Computed values

When CCsFO₃Sr (space group P-6m2) is calculated with DD-PBE0, the theoretical band gap is 8.2 eV. When Heusler InPd₂Zr is calculated with PBEsol, the theoretical band gap is 0.0 eV. When InPd2Zr (Fm-3m) is measured, the band gap is 0 eV (Heusler, a metal, no gap). We ran PBEsol on AuW₃ (space group Pm-3n) (uniaxial strain ε = +0.8% along [111]) (remark: doubtful) and found that its D(E) averaged from about 0.2 eV below to about 0.2 eV above E_F is 0.625 states/eV per atom. We ran HSE06+D3(BJ) on ZrTaVMoS8 (space group Pmm2) and found that its D(E) averaged from about 0.4 eV below to about 0.4 eV above E_F is 0.184 states/eV per atom, its spin polarization near E_F is 17.16 % and its highest spin magnetic moment among all atomic sites is 1.006 μB. When ordered CdS₀.₈Se₀.₂ (space group I4/m) (uniaxial strain ε = +1% along [001]) is calculated with vdW-DF-C09, the total energy per atom referenced to zero strain is 0.797 meV per atom and the σ (uniaxial, tension positive) is 1.243 GPa. We ran vdW-DF2 on CaV4O10 (space group Pmm2) (spins alternating (100) planes) (remark: doubtful: it includes the strain energy of another functional's geometry) and found that its relative energy vs. FM start is 4.72 meV per V atom. We ran PET-MAD-S 1.6 (machine-learned potential) on AsBIn₄N₄ (space group R3m) (under 1 GPa pressure) and found that its volume per atom is 16 Å3/atom. When GaB2Sb3 (space group Imm2) is calculated with r2SCAN, the formation energy is 0.2 eV atom⁻¹. We ran PET-OMAD-S (machine-learned potential) on B₄MoNbReV (space group Amm2) ((100)-plane biaxial strain: +1%) and found that its total energy per atom referenced to zero strain is 2.958 meV per atom and its avg. in-plane stress (+ = tension) is 4.723 GPa. We ran HSE06 on ordered PbS₀.₂Te₀.₈ (space group R-3m) (remark: doubtful: it includes the strain energy of another functional's geometry) and found that its formation energy is -0.5 eV atom⁻¹. We ran TASK on Ge₄Pb₇Sn (space group P3m1) and found that its D(E) averaged from about 0.4 eV below to about 0.4 eV above E_F is 0.486 states/eV per atom. We ran PBEsol on Co₇Mn (space group P-6m2) (remark: doubtful) and found that its C13 is 115.0 GPa, its C33 is 451.4 GPa, its C44 is 115.5 GPa, its highest spin magnetic moment among all atomic sites is 2.355 μB, its ν_VRH is 0.262 and its polycrystalline longitudinal sound velocity is 6.513 km/s. When C₂SeSnV₄ (space group P-6m2) is calculated with rMS-RPBEl, the D(E) averaged from about 0.2 eV below to about 0.2 eV above E_F is 0.714 states/eV per atom. We ran MACE-MPA-0 (machine-learned potential) on NbRu₃TiV (space group P4mm) and found that its compression modulus is 220 GPa. We ran PBEsol on HfSnTi₃Zr₃ (space group P3m1) and found that its theoretical band gap is 0.0 eV. We ran HSE06 on Co4Pd5PtNi2 (space group P1) (P1 order with 25% unlike pairs) and found that its theoretical band gap is 0.0 eV.